DFT results

Calculations on a near-interface W vacancy in the amorphous HfO₂/monolayer WSe₂ stack (distance 3.2 Å from interface 1 into the WSe₂ monolayer, site bonded to 6 Se atoms) with HSE06+D3(BJ) (remark: one site in one model; a metastable level; the carrier is trapped on other atoms nearby; not converged with the cell's size; this method missed its lab check) yield a vertical -2 → -3 transition level above the valence band maximum of monolayer WSe₂ of 1.48 eV, a lattice relaxation energy following the vertical -2 → -3 transition of 0.29 eV, a vertical -3 → -2 transition level above the valence band maximum of monolayer WSe₂ of 1.02 eV, a lattice relaxation energy following the vertical -3 → -2 transition of 0.16 eV and a mass-weighted distortion ΔQ (-2/-3) of 2.9 amu^½ Å.